ωB97X-D3(BJ) gives gaseous AlH(NEtMe2) (name: (ethyldimethylamine)hydridoaluminium) a stockholder (Hirshfeld) charge on Al of -0.04 e, a Hirshfeld charge of the lone H atom attached to the central Al atom of -0.23 e and a Hirshfeld charge on the ethyldimethylamine ligand of 0.26 e.
ωB97X-D3(BJ) predicts that gaseous AlMe(OSiMe3)⁺ (singlet, rearranged, cation of: methyl(trimethylsiloxo)aluminium) has a stockholder (Hirshfeld) charge on Al of 0.78 e.
ωB97X-D3(BJ) gives gaseous Al(iPr)Cl⁻ (singlet, anion of: chloro(isopropyl)aluminium) a stockholder (Hirshfeld) charge on Al of -0.14 e, a Hirshfeld partial charge of the i-Pr group of -0.45 e and a stockholder (Hirshfeld) charge on Cl of -0.40 e.